DFT results

gas-phase reaction HfCpCl3 + SiF(OSiH3)3 → HfCl3F + Si(OSiH3)3(cyclo[CHCHCHCHCH]), second reactant: a molecular model of a fluoride; surface modeled: silica by PW6B95-D3(BJ)//ωB97X-D3(BJ) (remark: not checked against measurements) -> activation enthalpy at 298 K (from separated reactants, singlet path) 162.2 kJ/mol
gas-phase reaction LiCp + H2O → Li(OH) + CpH by PBE0-D3(BJ) (remark: not checked against measurements; the saddle lies below the separated products; the barrier from the reactants' complex may be much higher) -> activation enthalpy at 298 K (one step, from separated reactants) 35.2 kJ/mol, activation entropy at 298 K and 1 bar (one step, from separated reactants) -115 J/(mol K)
gas-phase reaction SiH4 + H2O → SiH3(OH) + H2 by CCSD(T)//PBE0-D3(BJ) (remark: not checked against measurements; the barrier from the reactants' complex may be much higher) -> activation enthalpy at 298 K (one step, from separated reactants) 164.4 kJ/mol
gas-phase reaction Rh(Me-amd)(cod) + NH3 → Rh(NH2)(cod) + HMe-amd, Me-amd: N,N'-dimethylacetamidinato, cod: 1,5-cyclooctadiene by ωB97M-V//PBE0-D3(BJ) (remark: not checked against measurements; the saddle lies below the separated products; the reactants first form a complex; the barrier from the reactants' complex may be much higher) -> activation enthalpy at 298 K (one step, from separated reactants) -1.0 kJ/mol, Gibbs energy of activation at 298 K and 1 bar (one step, from separated reactants) 50 kJ/mol, Gibbs energy of activation at 500 K and 1 bar (one step, from separated reactants) 84 kJ/mol, Gibbs energy of activation at 700 K and 1 bar (one step, from separated reactants) 118 kJ/mol
gas-phase abstraction Cu(iPr-amd) + H → Cu(CH3CH(CH2)NC(CH3)NCH(CH3)CH3) + H2, iPr-amd: N,N'-diisopropylacetamidinate by PW6B95-D3(BJ)//ωB97X-D3(BJ) (remark: the same calculation in ωB97M-V missed its lab check on activation energies) -> activation enthalpy at 298 K (from separated reactants, doublet path) 4.0 kJ/mol
the gas-phase insertion Si(CH3)3(N(CH3)2) + SiF2 → CH3N(CH3)Si(CH3)2SiF2CH3 by PW6B95-D3(BJ)//ωB97X-D3(BJ) (remark: the same calculation in ωB97M-V missed its lab check on activation energies) -> activation enthalpy at 298 K (from separated reactants, singlet path) 100.3 kJ/mol
gas-phase reaction Ru(C2H5)Cp(CO)2 + Si(OH)(NH2)3 → Ru(OSi(NH2)3)(C2H5)(CO)2 + CpH, second reactant: a molecular model of a silanol on nitride; surface modeled: silicon nitride by r²SCAN-D4//ωB97X-D3(BJ) (remark: not checked against measurements; the saddle lies below the separated products; another of the model's groups binds in the highest saddle, which may lie too low; part of the path wasn't followed, so the barrier may be higher) -> activation enthalpy at 298 K (from separated reactants, singlet path) 48.1 kJ/mol
homogeneous gas-phase protolytic reaction between Nb(CH3)3Cl2 and HCl producing Nb(CH3)2Cl3 and CH4 by PBE0-D3(BJ)//ωB97X-D3(BJ) (remark: the same calculation in ωB97M-V missed its lab check on activation energies) -> activation enthalpy at 298 K (from separated reactants, singlet path) 25.3 kJ/mol
the gas-phase reaction Al(NiPr2)3 → Al(NHiPr)(NiPr2)2 + propene by ωB97M-V//PBE0-D3(BJ) (remark: not checked against measurements) -> activation enthalpy at 298 K (one step) 269.0 kJ/mol, Gibbs energy of activation at 298 K and 1 bar (one step) 271 kJ/mol, Gibbs energy of activation at 500 K and 1 bar (one step) 273 kJ/mol, Gibbs energy of activation at 700 K and 1 bar (one step) 274 kJ/mol
the gas-phase protolysis MoH2Cp2 + HCOOH → MoH(HCOO)Cp2 + H2 by PW6B95-D3(BJ)//ωB97X-D3(BJ) (remark: the same calculation in ωB97M-V missed its lab check on activation energies) -> activation enthalpy at 298 K (from separated reactants, singlet path) 126.4 kJ/mol
gas-phase reaction Al(N(CH3)2)2(iPr-amd) → Al(CH3CH(CH2)NC(CH3)NCH(CH3)CH3)(N(CH3)2) + HN(CH3)2, iPr-amd: N,N'-diisopropylacetamidinate by r²SCAN+rVV10//PBE0-D3(BJ) (remark: the same calculation in ωB97M-V missed its lab check on main-group barriers; the saddle lies below the separated products) -> activation enthalpy at 298 K (one step) 202.8 kJ/mol
gas-phase reaction Al(iPr-amd)(CH3)2 → Al(CH3CH(CH2)NC(CH3)NCH(CH3)CH3)(CH3) + CH4, iPr-amd: N,N'-diisopropylacetamidinate by CCSD(T)//PBE0-D3(BJ) (remark: the same calculation in ωB97M-V missed its lab check on main-group barriers) -> activation enthalpy at 298 K (one step) 286.0 kJ/mol
the gas-phase reaction PtMe2(cod) + NH3 → PtMe(NH2)(cod) + CH4, cod: 1,5-cyclooctadiene by CCSD(T)//PBE0-D3(BJ) (remark: not checked against measurements; the barrier from the reactants' complex may be much higher) -> activation enthalpy at 298 K (one step, from separated reactants) 159.7 kJ/mol
gas-phase abstraction reaction of SiHCl3 with CF3 to give SiCl3 and CHF3 by CCSD(T)//ωB97X-D3(BJ) (remark: the same calculation in ωB97M-V missed its lab check on activation energies) -> activation enthalpy at 298 K (from separated reactants, doublet path) 27.0 kJ/mol
gas-phase reaction In(NMe2) → InH + MeN=CH2 by r²SCAN-D4//PBE0-D3(BJ) (remark: not checked against measurements; the saddle lies below the separated products) -> activation enthalpy at 298 K (one step) 122.9 kJ/mol
the gas-phase reaction MoOF4 + SiCl(OSiH3)3 → Mo(OSi(OSiH3)3)ClF4, second reactant: a molecular model of a chloride; surface modeled: silica by ωB97M-V//ωB97X-D3(BJ) (remark: not checked against measurements) -> activation enthalpy at 298 K (from separated reactants, singlet path) 116.2 kJ/mol
gas-phase reaction PEt3 → PHEt2 + C2H4 by PBE0-D3(BJ) (remark: not checked against measurements) -> activation enthalpy at 298 K (one step) 290.0 kJ/mol, activation entropy at 298 K and 1 bar (one step) 9 J/(mol K)
gas-phase reaction CF2CCHC(CF2)OH → CF2CCCCF2 + H2O by rev-vdW-DF2//PBE0-D3(BJ) (remark: the same calculation in ωB97M-V missed its lab check on main-group barriers) -> activation enthalpy at 298 K (one step) 305.9 kJ/mol
gas-phase reaction Al(CH2CHCH2)I2 → Al(CH2CHCH)I + HI by rev-vdW-DF2//PBE0-D3(BJ) (remark: the same calculation in ωB97M-V missed its lab check on main-group barriers; the saddle lies below the separated products) -> activation enthalpy at 298 K (one step) 197.5 kJ/mol
gas-phase reaction Sn(NHtBu)4 → Sn(NH2)(NHtBu)3 + Me2C=CH2 by ωB97M(2)//PBE0-D3(BJ) (remark: not checked against measurements) -> activation enthalpy at 298 K (one step) 268.4 kJ/mol
the gas-phase reaction SnMe4 + H2S → SnMe3(SH) + CH4 by PBE0-D3(BJ) (remark: not checked against measurements; the barrier from the reactants' complex may be much higher) -> activation enthalpy at 298 K (one step, from separated reactants) 130.9 kJ/mol, activation entropy at 298 K and 1 bar (one step, from separated reactants) -135 J/(mol K)
the gas-phase ligand exchange Pt(MeCp)(CH3)3 + Si2H6 → PtH(MeCp)(CH3)2 + CH3SiH2SiH3 by PW6B95-D3(BJ)//ωB97X-D3(BJ) (remark: not checked against measurements; part of the path wasn't followed, so the barrier may be higher) -> activation enthalpy at 298 K (from separated reactants, singlet path) 129.6 kJ/mol
gas-phase reaction Al(iPr-amd)Cl2 → Al(CH3)Cl2 + CH3CH(CH3)NC(CH3)NCHCH3, iPr-amd: N,N'-diisopropylacetamidinate by RPBE//PBE0-D3(BJ) (remark: the same calculation in ωB97M-V missed its lab check on main-group barriers; a bond opens before this saddle, over an unknown barrier) -> activation enthalpy at 298 K (one step) 248.3 kJ/mol
gas-phase formation of WF5I and SiH2FI from WF6 and SiH2I2 via ligand exchange by PBE0-D3(BJ)//ωB97X-D3(BJ) (remark: not checked against measurements) -> activation enthalpy at 298 K (from separated reactants, singlet path) 123.1 kJ/mol
gas-phase reaction BMe2(iBu) → BHMe2 + Me2C=CH2 by CCSD(T)//ωB97M-V (remark: the same calculation in ωB97M-V missed its lab check) -> activation enthalpy at 298 K (one step) 120.5 kJ/mol
gas-phase reaction HMe-amd → CH3NCCH2 + CH3NH2, HMe-amd: N,N'-dimethylacetamidine by ωB97M(2)//PBE0-D3(BJ) (remark: the same calculation in ωB97M-V missed its lab check on main-group barriers) -> activation enthalpy at 298 K (one step) 315.9 kJ/mol
gas-phase reaction BBr3 + NH3 → BBr2(NH2) + HBr by ωB97M-V//PBE0-D3(BJ) (remark: not checked against measurements; the barrier from the reactants' complex may be much higher) -> activation enthalpy at 298 K (one step, from separated reactants) 0.7 kJ/mol, Gibbs energy of activation at 298 K and 1 bar (one step, from separated reactants) 44 kJ/mol, Gibbs energy of activation at 500 K and 1 bar (one step, from separated reactants) 74 kJ/mol, Gibbs energy of activation at 700 K and 1 bar (one step, from separated reactants) 105 kJ/mol
gas-phase abstraction Rh(cod)Cp + H → Rh(cyclo[CH2CH2CHCHCH2CHCHCH])Cp + H2, cod: 1,5-cyclooctadiene by PW6B95-D3(BJ)//ωB97X-D3(BJ) (remark: the same calculation in ωB97M-V missed its lab check on activation energies) -> activation enthalpy at 298 K (from separated reactants, doublet path) 3.0 kJ/mol
gas-phase reaction Si(CH3)2(N(CH3)2)2 + Si(O)(OSiH3)3 → Si(CH2)(CH3)(N(CH3)2)2 + Si(OH)(OSiH3)3, second reactant: a molecular model of a non-bridging oxygen, which is an Si-O radical; surface modeled: silica by r²SCAN-D4//ωB97X-D3(BJ) (remark: not checked against measurements) -> activation enthalpy at 298 K (from separated reactants, doublet path) -59.8 kJ/mol
gas-phase protolysis RuCp2 + HI → RuCpI + CpH by ωB97M-V//ωB97X-D3(BJ) (remark: this method missed its lab check on activation energies; the saddle lies below the separated products) -> activation enthalpy at 298 K (from separated reactants, singlet path) 125.3 kJ/mol
gas-phase reaction Pb(NEtMe)2 → Pb(NHMe)(NEtMe) + C2H4 by ωB97M-V//PBE0-D3(BJ) (remark: not checked against measurements) -> activation enthalpy at 298 K (one step) 249.5 kJ/mol, Gibbs energy of activation at 298 K and 1 bar (one step) 250 kJ/mol, Gibbs energy of activation at 500 K and 1 bar (one step) 249 kJ/mol, Gibbs energy of activation at 700 K and 1 bar (one step) 248 kJ/mol
gas-phase formation of SiF3CH3 and Al(CH3)2F from SiF4 and Al(CH3)3 via ligand exchange by CCSD(T)//ωB97X-D3(BJ) (remark: not checked against measurements) -> activation enthalpy at 298 K (from separated reactants, singlet path) 34.4 kJ/mol